Relaxed structures from a DFT study of the reaction NH2* + MeOH → OMe* + NH3 (surface group's replacement) on amorphous Si2N2O with 1.7 NH2, 3.4 OH and 3.4 NH per nm²

They can include metastable forms, forms that only their symmetry keeps from distorting, and reference structures, such as a clean host or a free molecule. Many lattices were held, and may come from another functional. Learned potentials proposed many of the starting structures, and made any amorphous part.

A slab (1 C, 25 H, 37 N, 19 O and 35 Si atoms), relaxed in r2SCAN+rVV10 with the first 43 atoms held:
117
Lattice="10.922 0 0 0.0679 10.7905 0 0 0 27.5" pbc="T T F"
H 0.708 9.594 6
H 10.115 7.177 6.79
N 0.896 10.101 6.853
H 7.609 5.787 6.981
H 4.85 7.588 7.139
H 3.106 3.447 7.18
H 0.412 4.178 7.151
H 6.426 8.573 7.28
H 3.903 5.499 7.486
H 7.761 3.693 7.649
O 9.733 1.228 7.785
H 4.053 0.94 7.923
N 7.094 8.241 7.956
Si 10.594 10.637 7.956
N 2.712 3.195 8.079
Si 4.576 6.609 8.206
Si 7.427 6.565 8.23
Si 10.137 7.73 8.165
N 9.49 9.339 8.226
N 7.232 0.273 8.261
Si 1.631 9.395 8.302
H 3.095 9.39 8.338
N 7.762 3.069 8.437
Si 1.142 3.917 8.402
H 6.286 0.528 8.525
Si 8.35 1.501 8.583
N 0.922 7.84 8.628
Si 3.59 1.934 8.909
Si 7.85 9.495 8.861
N 6.018 6.035 9.082
N 8.939 6.819 9.06
N 0.775 10.541 9.269
N 3.588 7.161 9.469
O 0.424 2.97 9.571
N 1.164 5.246 9.554
Si 1.85 6.815 9.665
O 4.874 2.335 9.835
O 2.588 1.441 10.069
Si 8.107 3.356 10.133
N 8.503 1.684 10.305
N 9.365 4.446 10.44
Si 9.002 6.091 10.548
Si 0.161 4.258 10.594
Si 1.458 0.44 10.607
N 7.652 9.655 10.612
Si 6.161 5.464 10.728
N 6.686 3.827 10.955
Si 7.764 0.534 11.25
Si 3.834 7.175 11.189
Si 5.567 2.563 11.29
O 10.338 6.604 11.29
N 2.103 7.255 11.348
O 2.452 10.035 11.269
N 7.522 6.309 11.386
O 4.793 5.886 11.498
N 0.432 1.041 11.883
N 6.261 1.1 11.954
O 4.393 8.372 12.142
Si 1.804 8.78 12.064
N 0.133 9.107 12.062
O 4.608 3.354 12.317
N 0.418 4.018 12.324
Si 7.958 9.214 12.327
Si 10.422 7.641 12.548
N 8.798 10.732 12.532
Si 10.465 10.611 12.671
Si 0.83 2.415 12.869
Si 7.996 6.418 13.027
N 8.823 7.916 12.97
N 2.449 2.227 13.329
Si 5.922 0.185 13.446
N 6.636 9.342 13.429
Si 3.674 3.372 13.609
Si 10.745 5.076 13.708
N 0.362 6.744 13.699
N 2.306 8.682 13.716
Si 3.982 8.979 13.66
N 8.982 5.162 13.756
N 4.31 10.688 13.753
O 3.174 4.82 14.109
O 10.905 2.141 14.268
N 6.86 6.454 14.281
O 10.724 10.46 14.297
Si 3.24 1.125 14.417
O 6.607 1.047 14.665
Si 6.443 8.102 14.714
Si 1.372 7.674 14.774
N 4.354 2.424 14.9
O 6.756 3.758 14.91
Si 7.717 5.072 14.985
N 4.771 8.218 14.953
Si 0.33 0.862 15.227
N 0.599 4.575 15.155
Si 6.006 2.391 15.361
H 4.243 7.471 15.403
N 2.013 0.663 15.516
H 0.331 3.677 15.53
Si 2.239 5.012 15.469
H 10.775 9.09 15.507
N 2.346 6.681 15.779
O 0.493 8.476 15.896
O 7.343 8.514 16.018
H 2.28 10.723 16.194
H 3.383 3.416 16.467
H 7.765 7.765 16.46
H 9.548 0.783 16.649
N 8.29 5.303 16.566
O 10.498 0.934 16.656
O 2.795 4.146 16.722
H 9.277 5.493 16.687
H 2.21 6.922 16.756
O 6.238 2.285 16.968
H 6.253 0.207 17.232
H 7.938 4.716 17.31
H 4.728 1.028 17.67
C 5.821 1.113 17.673
H 6.155 1.209 18.706

A slab (1 C, 25 H, 37 N, 19 O and 35 Si atoms), relaxed in r2SCAN+rVV10 with the first 43 atoms held:
117
Lattice="10.922 0 0 0.0679 10.7905 0 0 0 27.5" pbc="T T F"
H 0.708 9.594 6
H 10.115 7.177 6.79
N 0.896 10.101 6.853
H 7.609 5.787 6.981
H 4.85 7.588 7.139
H 3.106 3.447 7.18
H 0.412 4.178 7.151
H 6.426 8.573 7.28
H 3.903 5.499 7.486
H 7.761 3.693 7.649
O 9.733 1.228 7.785
H 4.053 0.94 7.923
N 7.094 8.241 7.956
Si 10.594 10.637 7.956
N 2.712 3.195 8.079
Si 4.576 6.609 8.206
Si 7.427 6.565 8.23
Si 10.137 7.73 8.165
N 9.49 9.339 8.226
N 7.232 0.273 8.261
Si 1.631 9.395 8.302
H 3.095 9.39 8.338
N 7.762 3.069 8.437
Si 1.142 3.917 8.402
H 6.286 0.528 8.525
Si 8.35 1.501 8.583
N 0.922 7.84 8.628
Si 3.59 1.934 8.909
Si 7.85 9.495 8.861
N 6.018 6.035 9.082
N 8.939 6.819 9.06
N 0.775 10.541 9.269
N 3.588 7.161 9.469
O 0.424 2.97 9.571
N 1.164 5.246 9.554
Si 1.85 6.815 9.665
O 4.874 2.335 9.835
O 2.588 1.441 10.069
Si 8.107 3.356 10.133
N 8.503 1.684 10.305
N 9.365 4.446 10.44
Si 9.002 6.091 10.548
Si 0.161 4.258 10.594
Si 1.458 0.44 10.607
N 7.652 9.655 10.613
Si 6.161 5.464 10.728
N 6.686 3.827 10.955
Si 3.834 7.176 11.188
Si 7.764 0.535 11.251
Si 5.567 2.563 11.29
O 10.338 6.605 11.29
N 2.103 7.255 11.347
O 2.452 10.036 11.27
N 7.522 6.308 11.386
O 4.793 5.886 11.497
N 0.43 1.041 11.883
N 6.262 1.102 11.958
O 4.393 8.374 12.141
Si 1.804 8.781 12.065
N 0.133 9.107 12.064
O 4.603 3.355 12.311
N 0.419 4.018 12.323
Si 7.958 9.214 12.328
Si 10.422 7.641 12.548
N 8.798 10.732 12.533
Si 10.464 10.612 12.672
Si 0.828 2.415 12.868
Si 7.997 6.418 13.027
N 8.824 7.915 12.97
N 2.447 2.227 13.328
Si 5.923 0.185 13.45
N 6.637 9.341 13.431
Si 3.672 3.372 13.606
Si 10.747 5.077 13.707
N 0.365 6.744 13.698
N 2.307 8.682 13.716
Si 3.984 8.978 13.659
N 8.985 5.163 13.755
N 4.31 10.688 13.755
O 3.173 4.82 14.106
O 10.901 2.143 14.267
N 6.862 6.451 14.281
O 10.725 10.461 14.299
Si 3.239 1.125 14.416
O 6.606 1.044 14.673
Si 6.444 8.099 14.715
Si 1.373 7.674 14.774
N 4.353 2.425 14.895
O 6.769 3.75 14.903
Si 7.722 5.069 14.984
N 4.771 8.215 14.951
Si 0.329 0.866 15.228
N 0.6 4.576 15.154
Si 6.004 2.393 15.36
H 4.242 7.47 15.402
N 2.013 0.667 15.518
H 0.329 3.681 15.534
Si 2.24 5.012 15.467
H 10.779 9.094 15.505
N 2.348 6.68 15.779
O 0.493 8.476 15.895
O 7.344 8.51 16.019
H 2.279 10.728 16.196
H 3.385 3.413 16.455
H 7.764 7.76 16.461
N 8.29 5.294 16.566
H 9.546 0.804 16.652
O 10.5 0.941 16.658
O 2.799 4.143 16.717
H 9.273 5.5 16.693
H 2.213 6.921 16.756
O 6.22 2.307 16.972
H 5.989 0.254 17.288
H 7.94 4.701 17.307
C 5.667 1.214 17.707
H 4.571 1.261 17.707
H 6.018 1.29 18.737

A slab (1 C, 25 H, 37 N, 19 O and 35 Si atoms), relaxed in r2SCAN+rVV10 with the first 43 atoms held:
117
Lattice="10.922 0 0 0.0679 10.7905 0 0 0 27.5" pbc="T T F"
H 0.708 9.594 6
H 10.115 7.177 6.79
N 0.896 10.101 6.853
H 7.609 5.787 6.981
H 4.85 7.588 7.139
H 3.106 3.447 7.18
H 0.412 4.178 7.151
H 6.426 8.573 7.28
H 3.903 5.499 7.486
H 7.761 3.693 7.649
O 9.733 1.228 7.785
H 4.053 0.94 7.923
N 7.094 8.241 7.956
Si 10.594 10.637 7.956
N 2.712 3.195 8.079
Si 4.576 6.609 8.206
Si 7.427 6.565 8.23
Si 10.137 7.73 8.165
N 9.49 9.339 8.226
N 7.232 0.273 8.261
Si 1.631 9.395 8.302
H 3.095 9.39 8.338
N 7.762 3.069 8.437
Si 1.142 3.917 8.402
H 6.286 0.528 8.525
Si 8.35 1.501 8.583
N 0.922 7.84 8.628
Si 3.59 1.934 8.909
Si 7.85 9.495 8.861
N 6.018 6.035 9.082
N 8.939 6.819 9.06
N 0.775 10.541 9.269
N 3.588 7.161 9.469
O 0.424 2.97 9.571
N 1.164 5.246 9.554
Si 1.85 6.815 9.665
O 4.874 2.335 9.835
O 2.588 1.441 10.069
Si 8.107 3.356 10.133
N 8.503 1.684 10.305
N 9.365 4.446 10.44
Si 9.002 6.091 10.548
Si 0.161 4.258 10.594
Si 1.457 0.439 10.608
N 7.655 9.658 10.609
Si 6.164 5.466 10.73
N 6.687 3.827 10.954
Si 3.832 7.17 11.187
Si 7.768 0.536 11.254
Si 5.568 2.566 11.287
O 10.337 6.609 11.289
N 2.101 7.254 11.347
O 2.45 10.033 11.27
N 7.524 6.306 11.395
O 4.793 5.883 11.497
N 0.429 1.039 11.885
N 6.266 1.107 11.963
O 4.393 8.366 12.139
Si 1.805 8.779 12.067
N 0.135 9.108 12.078
O 4.597 3.356 12.3
N 0.419 4.022 12.32
Si 7.961 9.207 12.315
N 8.796 10.727 12.536
Si 10.425 7.639 12.554
Si 10.464 10.613 12.683
Si 0.824 2.421 12.864
Si 8.007 6.413 13.04
N 8.826 7.915 12.972
N 2.443 2.228 13.321
Si 5.914 0.169 13.433
N 6.626 9.329 13.4
Si 3.67 3.37 13.596
Si 10.748 5.073 13.719
N 0.367 6.742 13.703
N 2.311 8.674 13.716
Si 3.984 8.968 13.656
N 4.303 10.678 13.738
N 8.99 5.161 13.769
O 3.189 4.821 14.103
O 10.892 2.15 14.257
N 6.874 6.448 14.301
O 10.709 10.472 14.316
Si 3.235 1.117 14.398
O 6.59 0.983 14.7
Si 6.448 8.093 14.696
O 6.794 3.692 14.795
Si 1.38 7.667 14.778
N 4.358 2.41 14.875
Si 7.71 5.035 14.985
N 4.779 8.212 14.952
N 0.631 4.561 15.14
Si 0.331 0.886 15.225
Si 6.009 2.378 15.324
H 4.249 7.466 15.403
N 2.013 0.652 15.499
Si 2.258 5.008 15.466
H 10.793 9.089 15.521
H 0.292 3.744 15.624
N 2.364 6.677 15.779
O 0.523 8.485 15.904
O 7.397 8.493 15.973
H 7.496 9.44 16.114
H 2.268 10.678 16.142
H 3.392 3.4 16.436
N 8.214 5.057 16.586
O 10.528 1.005 16.668
H 9.58 1.168 16.667
O 2.831 4.143 16.715
H 2.216 6.913 16.756
O 6.235 2.347 16.94
H 8.711 5.843 16.977
H 5.473 0.418 17.249
H 7.725 4.51 17.279
C 5.529 1.399 17.739
H 4.513 1.751 17.947
H 6.062 1.285 18.684

A slab (1 C, 25 H, 37 N, 19 O and 35 Si atoms), relaxed in r2SCAN+rVV10 with the first 43 atoms held:
117
Lattice="10.922 0 0 0.0679 10.7905 0 0 0 27.5" pbc="T T F"
H 0.708 9.594 6
H 10.115 7.177 6.79
N 0.896 10.101 6.853
H 7.608 5.787 6.981
H 4.85 7.588 7.139
H 3.106 3.447 7.18
H 0.412 4.178 7.15
H 6.426 8.573 7.28
H 3.903 5.499 7.486
H 7.761 3.693 7.649
O 9.733 1.228 7.785
H 4.053 0.94 7.923
N 7.094 8.241 7.956
Si 10.594 10.637 7.956
N 2.712 3.195 8.079
Si 4.576 6.609 8.206
Si 7.427 6.565 8.23
Si 10.137 7.73 8.165
N 9.49 9.339 8.226
N 7.232 0.273 8.261
Si 1.631 9.395 8.302
H 3.095 9.39 8.338
N 7.762 3.068 8.436
Si 1.142 3.917 8.402
H 6.286 0.528 8.525
Si 8.35 1.5 8.583
N 0.922 7.84 8.628
Si 3.59 1.934 8.909
Si 7.85 9.495 8.861
N 6.018 6.035 9.082
N 8.939 6.819 9.06
N 0.775 10.541 9.269
N 3.588 7.161 9.469
O 0.424 2.97 9.571
N 1.164 5.246 9.554
Si 1.85 6.815 9.665
O 4.874 2.335 9.835
O 2.588 1.441 10.069
Si 8.107 3.356 10.133
N 8.503 1.684 10.304
N 9.365 4.446 10.44
Si 9.002 6.091 10.548
Si 0.161 4.258 10.594
Si 1.457 0.44 10.607
N 7.652 9.655 10.613
Si 6.161 5.465 10.728
N 6.687 3.827 10.955
Si 3.834 7.176 11.188
Si 7.764 0.535 11.25
Si 5.567 2.564 11.29
O 10.338 6.605 11.291
N 2.103 7.256 11.348
O 2.451 10.035 11.27
N 7.522 6.308 11.385
O 4.794 5.887 11.497
N 0.43 1.042 11.883
N 6.263 1.103 11.957
O 4.393 8.374 12.141
Si 1.804 8.781 12.065
N 0.132 9.107 12.064
O 4.605 3.358 12.311
N 0.418 4.019 12.324
Si 7.957 9.214 12.328
Si 10.421 7.642 12.549
N 8.797 10.732 12.533
Si 10.464 10.612 12.673
Si 0.828 2.416 12.868
Si 7.995 6.416 13.028
N 8.822 7.915 12.971
N 2.448 2.229 13.325
Si 5.924 0.187 13.45
N 6.637 9.343 13.433
Si 3.671 3.375 13.603
Si 10.746 5.077 13.708
N 0.363 6.745 13.7
N 2.307 8.683 13.716
Si 3.984 8.98 13.659
N 8.983 5.163 13.759
N 4.311 10.69 13.754
O 3.171 4.823 14.104
O 10.904 2.143 14.268
N 6.857 6.45 14.279
O 10.723 10.462 14.299
Si 3.241 1.127 14.413
O 6.607 1.051 14.67
Si 6.443 8.1 14.715
Si 1.373 7.675 14.774
N 4.353 2.429 14.892
O 6.776 3.753 14.939
Si 7.722 5.078 14.992
N 4.771 8.217 14.952
Si 0.332 0.865 15.228
N 0.6 4.577 15.155
Si 6.001 2.392 15.368
H 4.242 7.472 15.402
N 2.016 0.666 15.514
H 0.331 3.682 15.536
Si 2.241 5.014 15.467
H 10.776 9.091 15.509
N 2.348 6.682 15.778
O 0.494 8.477 15.896
O 7.345 8.504 16.02
H 2.283 10.724 16.188
H 3.387 3.416 16.455
H 7.763 7.75 16.458
N 8.302 5.34 16.567
H 9.557 0.791 16.662
O 10.508 0.937 16.661
O 2.802 4.147 16.717
H 9.289 5.535 16.677
H 2.213 6.923 16.756
O 6.189 2.276 16.98
H 5.906 0.218 17.225
H 7.957 4.766 17.324
H 4.511 1.247 17.674
C 5.606 1.171 17.675
H 5.954 1.201 18.708

A slab (1 C, 25 H, 37 N, 19 O and 35 Si atoms), relaxed in r2SCAN+rVV10 with the first 43 atoms held:
117
Lattice="10.922 0 0 0.0679 10.7905 0 0 0 27.5" pbc="T T F"
H 0.708 9.594 6
H 10.115 7.177 6.79
N 0.896 10.101 6.853
H 7.609 5.787 6.981
H 4.85 7.588 7.139
H 3.106 3.447 7.18
H 0.412 4.178 7.151
H 6.426 8.573 7.28
H 3.903 5.499 7.486
H 7.761 3.693 7.649
O 9.733 1.228 7.785
H 4.053 0.94 7.923
N 7.094 8.241 7.956
Si 10.594 10.637 7.956
N 2.712 3.195 8.079
Si 4.576 6.609 8.206
Si 7.427 6.565 8.23
Si 10.137 7.73 8.165
N 9.49 9.339 8.226
N 7.232 0.273 8.261
Si 1.631 9.395 8.302
H 3.095 9.39 8.338
N 7.762 3.069 8.437
Si 1.142 3.917 8.402
H 6.286 0.528 8.525
Si 8.35 1.501 8.583
N 0.922 7.84 8.628
Si 3.59 1.934 8.909
Si 7.85 9.495 8.861
N 6.018 6.035 9.082
N 8.939 6.819 9.06
N 0.775 10.541 9.269
N 3.588 7.161 9.469
O 0.424 2.97 9.571
N 1.164 5.246 9.554
Si 1.85 6.815 9.665
O 4.874 2.335 9.835
O 2.588 1.441 10.069
Si 8.107 3.356 10.133
N 8.503 1.684 10.305
N 9.365 4.446 10.44
Si 9.002 6.091 10.548
Si 0.161 4.258 10.594
Si 1.457 0.439 10.609
N 7.656 9.652 10.611
Si 6.162 5.465 10.729
N 6.688 3.828 10.955
Si 3.831 7.174 11.19
Si 7.766 0.533 11.251
Si 5.568 2.564 11.288
O 10.331 6.613 11.293
N 2.1 7.255 11.347
O 2.448 10.032 11.27
N 7.524 6.308 11.389
O 4.794 5.887 11.497
N 0.433 1.041 11.888
N 6.261 1.1 11.951
O 4.389 8.368 12.147
Si 1.803 8.778 12.07
N 0.132 9.108 12.088
O 4.606 3.36 12.306
N 0.416 4.024 12.321
Si 7.957 9.208 12.324
N 8.796 10.726 12.534
Si 10.422 7.637 12.56
Si 10.463 10.618 12.684
Si 0.831 2.424 12.865
Si 7.997 6.412 13.031
N 8.822 7.913 12.988
N 2.45 2.238 13.325
Si 5.919 0.182 13.44
N 6.626 9.334 13.413
Si 3.683 3.377 13.605
Si 10.745 5.065 13.724
N 0.363 6.732 13.704
N 2.307 8.674 13.719
Si 3.98 8.98 13.663
N 4.305 10.689 13.748
N 8.973 5.148 13.777
O 3.191 4.829 14.106
O 10.888 2.159 14.251
N 6.849 6.456 14.276
O 10.708 10.486 14.32
Si 3.241 1.133 14.411
O 6.612 1.032 14.661
Si 6.431 8.103 14.71
Si 1.373 7.666 14.778
N 4.363 2.423 14.888
O 6.74 3.756 14.952
Si 7.694 5.074 14.983
N 4.768 8.231 14.967
N 0.635 4.553 15.141
Si 0.325 0.905 15.231
Si 6.012 2.357 15.394
H 4.237 7.488 15.421
H 10.865 9.175 15.438
N 2.008 0.681 15.509
Si 2.259 5.012 15.469
H 0.293 3.748 15.642
N 2.35 6.681 15.789
O 0.488 8.497 15.872
H 8.167 8.152 16.117
O 7.27 8.498 16.06
H 2.269 10.744 16.191
H 3.343 3.372 16.45
O 8.281 5.335 16.468
H 9.549 0.997 16.67
O 10.512 1.01 16.667
O 2.847 4.162 16.724
H 2.192 6.914 16.765
N 6.31 2.118 17.051
H 6.182 1.186 17.422
H 6.419 5.335 17.441
H 6.045 2.812 17.733
C 7.495 5.326 17.656
H 7.738 4.437 18.242
H 7.735 6.22 18.236
